BaMgAl in I4/mmm (+1% uniaxial strain along [110]) was studied in TM, where its atomic volume equals 31.0 Å3/atom.